Simulation summary

P-62m TaN(10-11)/P-1 HfZrO4(001) [baddeleyite (001)] interface
functional: r²SCAN+rVV10
remark: this method failed a lab check: work of separation
work of separation (WoS): 2.37 J/m²

Pm-3m NiAl(110)/Pm-3m HfRu(110) interface
functional: r²SCAN+rVV10
work of separation (WoS): 3.80 J/m²
d_min (film–substrate): 2.60 Å
V_CPD: 0.337 eV

Pna21 ZnSiN2(010) on P42/nmc HfO2(100), fit 2
functional: r²SCAN+rVV10
work of separation (WoS): 1.95 J/m²
d_min (film–substrate): 1.62 Å
dipole-induced potential shift at the interface: 2.13 eV

C2/m Ni3Sn4(001) on Fddd Sc2S3(111)
functional: r²SCAN+rVV10
remark: this method failed a lab check: work of separation
work of separation (WoS): 0.855 J/m²

F-43m GaSb(110)/P4_2/nmc ZrO2(100) interface, lattice match 3
functional: r²SCAN+rVV10
work of separation (WoS): 0.579 J/m²
d_min (film–substrate): 1.83 Å
dipole-induced potential shift at the interface: 1.28 eV

P6_3/mmc Cd(0001)/Pm-3m NdHg(110) interface, lattice match 3
functional: r²SCAN+rVV10
work of separation (WoS): 1.53 J/m²
d_min (film–substrate): 2.85 Å
V_CPD: 0.354 eV

P4_2/mnm GeO2(100)/Fm-3m MgO(100) interface
functional: r²SCAN+rVV10
work of separation (WoS): 0.962 J/m²
d_min (film–substrate): 1.95 Å
dipole-induced potential shift at the interface: 3.33 eV

P-3m1 CaMg2Bi2(0001)/I4_1/a BaWO4(001) interface
functional: r²SCAN+rVV10
work of separation (WoS): 0.823 J/m²
d_min (film–substrate): 1.99 Å
dipole-induced potential shift at the interface: 0.726 eV

C2/m TaAs2(10-1)/Fm-3m Cu(111) interface
functional: r²SCAN+rVV10
work of separation (WoS): 1.98 J/m²
d_min (film–substrate): 2.29 Å
V_CPD: 0.0314 eV

Pnnm FeP2(010)/Imma MgB7(011) interface
functional: r²SCAN+rVV10
work of separation (WoS): 2.34 J/m²
d_min (film–substrate): 1.90 Å
dipole-induced potential shift at the interface: 0.158 eV

Im-3m Nb(110) on Fm-3m Na2O(111)
functional: r²SCAN+rVV10
remark: this method failed a lab check: work of separation
work of separation (WoS): 0.486 J/m²

P63mc MgTe(11-20) on P63mc ZnO(11-20)
functional: r²SCAN+rVV10
work of separation (WoS): 0.947 J/m²
d_min (film–substrate): 1.99 Å
dipole-induced potential shift at the interface: 0.623 eV

Pnma Pd3B(001)/P4_2/mnm RuO2(100) interface
functional: r²SCAN+rVV10
work of separation (WoS): 2.24 J/m²
d_min (film–substrate): 1.32 Å
V_CPD: -0.808 eV

P-3m1 Pr2O3(0001)/P4_2/mnm SnO2(100) interface
functional: r²SCAN+rVV10
work of separation (WoS): 1.62 J/m²
d_min (film–substrate): 2.06 Å
dipole-induced potential shift at the interface: -2.50 eV

Im-3m W(110)/P4/mmm K2PdCl4(100) interface
functional: r²SCAN+rVV10
remark: this method failed a lab check: work of separation
work of separation (WoS): 0.860 J/m²

Ia-3 Dy2O3(110)/R-3 Ba2BiSbO6(10-14) interface
functional: r²SCAN+rVV10
work of separation (WoS): 1.12 J/m²
d_min (film–substrate): 2.07 Å
dipole-induced potential shift at the interface: -1.08 eV

Hf(0001)/HfO2(001) (tetragonal zirconia structure) interface
functional: r²SCAN+rVV10
remark: this method failed a lab check: a work of adhesion's change between two substrates
interfacial cleavage energy: 2.37 J/m²
adhesion energy Wad (capped at twice the metal's surface energy): 2.37 J/m²
contact angle: 84.6 degrees

I4/mmm Ba3In2O6(001)/Fm-3m CaSe(100) interface, lattice match 2
functional: r²SCAN+rVV10
work of separation (WoS): 0.541 J/m²
d_min (film–substrate): 2.48 Å
dipole-induced potential shift at the interface: -1.49 eV

Pm-3n Nb3Au(100) on Pnma Na2S5(001)
functional: r²SCAN+rVV10
remark: this method failed a lab check: work of separation
work of separation (WoS): 3.79 J/m²

P4/mmm SrNb4O6(001) on Im-3m W(100)
functional: r²SCAN+rVV10
work of separation (WoS): 2.55 J/m²
d_min (film–substrate): 2.10 Å
V_CPD: -1.31 eV

stack of two InGeTe monolayers
functional: r²SCAN+rVV10
remark: this method failed a lab check: work of separation
reversible work of separation per unit interface area: 0.254 J/m²

P21/c Co2Al9(001) on Pm-3m LaPd3(110)
functional: r²SCAN+rVV10
work of separation (WoS): 3.57 J/m²
d_min (film–substrate): 2.44 Å
V_CPD: 0.228 eV

P6/mmm YSi2(10-10)/F-43m BeSe(110) interface
functional: r²SCAN+rVV10
remark: this method failed a lab check: work of separation
work of separation (WoS): 0.374 J/m²

I4_1md NbAs(101)/Fm-3m HfO2(111) interface
functional: r²SCAN+rVV10
remark: this method failed a lab check: work of separation
work of separation (WoS): 1.37 J/m²